Calculated properties

[RPBE ΔSCF on r²SCAN+rVV10 geometries] (0001) face of ruthenium with 25% of its hcp hollows filled by oxygen in a 2×2 superstructure, surface Ru atom (bonded to O and 9 Ru, and to C of the adsorbate; 1.1 Å below the adsorbate-free surface's top heavy atom) beside intact adsorbed hexafluoroacetylacetone (enol), adsorption density 0.99 nm⁻² (remark: its lab check passed, but had no case like this): core-level Ru 3d5/2 binding energy (from the Fermi level, calibrated to one measured line) = 280.04 eV, core-level Ru 3d5/2 binding-energy shift (relative to the substrate's own line) = 0.05 eV